According to HISS, Sr on Hf's site in HfZrO4 in Pc (net spin 2 μB at charge +2 and 1 μB at charge +1) (remark: the same atoms are lower as another defect; the host also self-traps holes; such barriers missed their lab check, and real ones can be far lower) has a classical hole capture barrier at charge +1 from the configuration coordinate diagram of 0.02 eV and a hole capture barrier from Marcus theory (initial charge state +1) of 0.03 eV.

According to r2SCAN, a nearest-neighbor Ca_{Al}–Va_{Al} pair in AlN (net spin 1 μB at charge +1 and 0 μB at charge 0) (remark: the same atoms are lower as another defect; such barriers missed their lab check, and real ones can be far lower) has a classical hole capture barrier at charge 0 from the configuration coordinate diagram of 0.09 eV and a hole capture barrier from Marcus theory (initial charge state 0) of 0.06 eV.